Compound & Symmetry & Method & Energy separation ΔE to the next valence band [eV] \\
\hline
Ba$_2$Si$_3$O$_8$ & No. 4 & r²SCAN & 0.00 \\
CrLiRbO$_4$ & No. 159 & r²SCAN & 0.00 \\
C$_{12}$H$_{19}$N$_3$O$_2$ & No. 2 & r2SCAN+rVV10 & 0.16 \\
LuOI & No. 129 & r2SCAN+rVV10 & 0.00 \\
MgYKSe$_3$ & No. 63 & r2SCAN+rVV10 & 0.00 \\
Ba2InSe5Tm & No. 36 & r2SCAN+rVV10 & 0.01 \\
Al$_2$InCsBr$_8$ & No. 148 & r2SCAN+rVV10 & 0.86 \\
AcNa$_3$S$_3$ & No. 148 & r2SCAN+rVV10 & 0.00 \\